| formula | case | theory | remark | reaction energy (final less initial state) [eV] |
|---|---|---|---|---|
| an O vacancy near the interface of SiO2 on the polar faces of 4H-SiC | 3.1 Å into the amorphous SiO2 from interface 1, the Si face, (0001), of 4H-SiC against SiO2, total charge 0, reaction: Si-Si + H2O → Si-OH + H-Si | HISS | one path at one site in one model; not checked against measurements | -0.94 |
| regular Si-O bond near the interface of SiO2 on Si(001) | 0.7 Å into the amorphous SiO2 from interface 1, total charge 0, reaction: among the atoms of Si-O + H2, a step that breaks H-H and forms Si-H and O-H | r2SCAN | one path at one site in one model; not checked against measurements | 1.71 |